First-principles data

Formula	Symmetry	System	Theory	Unit-cell parameter a [Å]	b [Å]	Cell parameter along the c axis [Å]	Calculated density [g/cm^3]	Average nearest-neighbor distance ⟨d_NN⟩ [Å]	min. S–1NN distance [Å]
Ag2Al2SSe3	C2	+1.2% uniaxial strain along [100]	r²SCAN	12.37	5.948	5.865	4.709	2.388	2.275